{"compound": "Fe", "space_group": "I4/mmm", "system": "+1% biaxial strain in the (001) plane", "method": "PBE", "magnetic moment [μB/atom]": 0.00, "observed": "Fe (bct, I4/mmm): saturation moment per atom 2.2 μB (40 K, 0.8 nm film on MgO(001), Au capped, polarised neutron reflection)"}
{"compound": "trigonal Sr₅VCr₄O₁₄", "space_group": "P3̄m1", "method": "PBE+U", "magnetic moment [μB/atom]": 0.04}